Simulation summary

Calculations on the gas-phase reaction TaI5 + NH3 → TaI4(NH2) + HI with ωB97M(2)//PBE0-D3(BJ) (remark: not checked against measurements) yield a reaction enthalpy at 298 K of 21.3 kJ/mol.

With ωB97M-V without VV10//ωB97X-D3(BJ), we obtain for gaseous YO (name: yttrium monoxide) (remark: not checked against measurements) a mean static electronic polarizability of 19.8 Å³.

With scalar-relativistic r2SCAN, we obtain for an isolated pair of neutral As and Ta atoms (lowest electronic state found, head-on collision, by centre-of-mass energy) (remark: not checked against measurements; lacks spin-orbit coupling, which matters here) a distance of closest approach (at 1 eV) of 1.791 Å, a distance of closest approach (at 3 eV) of 1.732 Å, a distance of closest approach (at 10 eV) of 1.600 Å, a distance of closest approach (at 30 eV) of 1.397 Å and a distance of closest approach (at 100 eV) of 1.134 Å.

With transition-state theory on r2SCAN+rVV10, we obtain for the reaction OH* + aniline → NHPh* + H2O on hydroxylated wurtzite ZnO(0001), with 5.6 bridging OH per nm² (1.08 nm² cell, gas at 10 Pa) (remark: this method missed its lab check on sticking probabilities; no saddle was found; the polar slab has an unscreened field) a log10 of the reaction probability per collision (250 °C) of 0.0.